First-principles data

| compound | space group | case | functional | remark | result |
|---|---|---|---|---|---|
| Cs2Al2As2S | C2/m, monoclinic | - | DFT-HSE06 | - | theoretical direct gap Eg,dir 2.425 eV |
| Fe3Ni2 | C2/m | - | OFR2 | doubtful: it includes the strain energy of another functional's geometry | enthalpy of formation 0.02 eV atom⁻¹ |
| YPd6Zn | P4/mmm | - | DFT-HSE06 | doubtful: it includes the strain energy of another functional's geometry | enthalpy of formation -0.73 eV atom⁻¹ |
| AgMg2AlS4 | I-42m | - | WC | doubtful: it includes the strain energy of another functional's geometry | enthalpy of formation -1.13 eV atom⁻¹ |
| SrMgO2 | P4/nmm, tetragonal | in the BaMgO2 lattice | AM05 | - | theoretical direct gap Eg,dir 2.850 eV |
| Ti2ZrVGe2 | P-4m2, tetragonal | - | HSEsol | - | DOS within ~0.2 eV of EF 0.619 states/eV per atom |
| Ir2InCd | P4/mmm, tetragonal | - | MS-PBEl | - | atomic volume 16.5 Å^3/atom |
| HfZrN2O | I4mm, tetragonal | +1.5% [110] uniaxial strain | DFT-HSE06 | - | theoretical energy gap 2.48 eV |
| KSbF6 | Fm-3m, cubic | - | DFT-PBEsol | - | direction-averaged optical dielectric constant 1.663; zero-frequency electronic refractive index (directional average) 1.290; Δn (ne − no) 0.000 |
| MgTiAu2Si2 | P-6m2, hexagonal | - | DFT-PBEsol | without LO-TO splitting | highest optical phonon frequency at Γ 329 cm^-1 |
| chalcopyrite CuAlSe2 | I-42d, tetragonal | (100) biaxial strain, ε = -2% | DFT-r2SCAN | - | E(ε) − E(0) 4.981 meV per atom; ⟨σ∥⟩ (tension positive) -1.871 GPa |
| YAgTe2 | P212121, orthorhombic | - | DFT-HSE06 | - | theoretical energy gap 1.31 eV |
| MnCd3Se4 | P-42m, tetragonal | - | DFT-r2SCAN | - | maximum site-projected spin moment 4.443 μ_B |
| Mg3Pd3Zn2 | Immm, orthorhombic | - | PET-MAD-S 1.6 (machine-learned potential) | - | enthalpy of formation -0.58 eV atom⁻¹ |
| CrFe2I6 | C2/m | - | rVV10 | doubtful: two programs disagree under rVV10 | theoretical energy gap 0.00 eV |
| BaAgIn2 | R3m, rhombohedral | - | DFT-PBEsol | - | Debye temperature derived from elastic moduli 176.7 K |